Computed values

Calculations on MgHg2Te3 [Imm2] with PBEsol+D3(BJ) (remark: without LO-TO splitting) yield a highest zone-center phonon frequency of 265 cm⁻¹.
Calculations on BaSrLaRuO6 [R3] (-1.5% uniaxial strain along [11-20]) with r2SCAN+rVV10 (remark: not the ground state) yield a largest spin moment on one atom of 1.801 μB.
With SOGGA, we obtain for Hf$_2$PbC MAX phase a volume of 17 Å³ per atom.
With r2SCAN, we obtain for Cu$_3$Ge [Pm$\bar{3}$m, No. 221] a volume of 12 Å³ per atom.
Calculations on TaWIr$_{10}$ [C2/m, No. 12] with PBEsol (remark: without LO-TO splitting) yield a highest zone-center phonon frequency of 212 cm⁻¹.
With WC, we obtain for Pb$_2$Si [P3m1, No. 156] a computed band gap of 0.0 eV.
With PBEsol, we obtain for YSH [P6$_3$/mmc, No. 194] (-2% biaxial strain in the (11-20) plane) an energy relative to the unstrained cell of 8.350 meV/atom and a mean in-plane stress, positive in tension of -4.744 GPa.
Calculations on CrCu$_3$Te$_2$Se$_2$ [Cmm2, No. 35] with r2SCAN yield a density of 5.678 g/cm³, a mean distance to the nearest neighbour of 2.419 Å, a lattice constant a of 8.047 Å, a lattice constant b of 8.278 Å, a lattice constant c of 5.758 Å and a mean distance from Se to its 4 nearest neighbours of 2.389 Å.
With PBEsol, we obtain for MgCd$_5$S$_2$Te$_4$ [P3m1, No. 156] (at 3 GPa) (remark: without LO-TO splitting) a highest zone-center phonon frequency of 385 cm⁻¹.
Calculations on TaNiSi [F$\bar{4}$3m, No. 216] with PBEsol yield an elastic constant C44 of 80.96 GPa, a Drude plasma energy (mean over directions) of 4.716 eV, a resistivity times mean free path, ρλ (mean over directions) of 9.228 10⁻¹⁶ Ω m², a Poisson's ratio (Hill average) of 0.327, a longitudinal speed of sound in a polycrystal of 5.535 km/s and a transverse speed of sound in a polycrystal of 2.807 km/s.
Calculations on Ti$_2$Pt [I4/mmm, No. 139] with r2SCAN yield a density of 10.15 g/cm³, a mean distance to the nearest neighbour of 2.726 Å, a lattice constant a of 3.146 Å, a lattice constant c of 9.615 Å and a mean distance from the Pt site to its 8 nearest neighbours of 2.726 Å.
With r2SCAN, we obtain for B5N3P2 [Imm2] a mean electron effective mass of 0.40 electron masses.
Calculations on fluorite-type SrBr$_2$ with rVV10 (remark: without LO-TO splitting) yield a highest zone-center phonon frequency of 116 cm⁻¹.
Calculations on Li$_2$O [Fm$\bar{3}$m, No. 225] (+4.5% shear strain between [001] and [110]) with r2SCAN+D3(BJ) yield a computed smallest direct gap of 6.349 eV.
With PBEsol, we obtain for ordered Sr$_{0.5}$Ca$_{0.5}$TiN$_2$ [P4mm, No. 99] an elastic constant C13 of 79.74 GPa, an elastic constant C33 of 207.7 GPa, an elastic constant C44 of 50.43 GPa and a Poisson's ratio (Hill average) of 0.373.
With PBEsol, we obtain for V5Pt [Cmmm] a volume of 13 Å³ per atom.
Calculations on CaYCuAg [F$\bar{4}$3m, No. 216] with HSE06 yield an elastic constant C44 of 25.19 GPa, a Poisson's ratio (Hill average) of 0.297, a longitudinal speed of sound in a polycrystal of 3.959 km/s, a transverse speed of sound in a polycrystal of 2.125 km/s and an elastic Debye temperature of 247.1 K.
With r2SCAN, we obtain for BeZn$_3$S$_2$Se$_2$ [Cmm2, No. 35] (+1% biaxial strain in the (001) plane, other dimensions held) a static dielectric constant of 9.
Calculations on Ag$_3$In$_3$TeSe$_5$ [Cm, No. 8] with PBEsol yield a bulk modulus of 68 GPa.
Calculations on YScInN3 [I4mm] (+1.6% biaxial strain in the (001) plane, other dimensions held) with r2SCAN yield an energy relative to the unstrained cell of 7.831 meV/atom and a mean in-plane stress, positive in tension of 6.103 GPa.
Calculations on Ca$_2$PtSe [R$\bar{3}$m, No. 166] with mBJ (remark: doubtful) yield a hole mass (harmonic mean over directions) of 0.432 m_e.
With PBEsol+SOC, we obtain for Fr$_2$MoAgCl$_6$ [Fm$\bar{3}$m, No. 225] (on the lattice of Fr2MoAgBr6) a largest spin moment on one atom of 2.527 μB and a largest orbital moment on one atom, in size of 0.091 μB.
Experiment gives Si0.5Ge0.5 (alloy, amorphous) an optical gap of 1.43 eV (film, hydrogenated a-Si,Ge:H, about 50 at.% Ge, magnetron sputtered, Tauc plot). With GFN1-xTB (tight binding), we obtain for zinc-blende Si$_{0.5}$Ge$_{0.5}$ (at 6 GPa) a computed band gap of 0.2 eV.
With PBEsol, we obtain for ScV$_2$Al$_4$ [I4/mmm, No. 139] an elastic constant C33 of 253.5 GPa, an elastic constant C44 of 96.02 GPa, a Poisson's ratio (Hill average) of 0.212, a longitudinal speed of sound in a polycrystal of 7.904 km/s, a transverse speed of sound in a polycrystal of 4.777 km/s and an elastic Debye temperature of 628.3 K.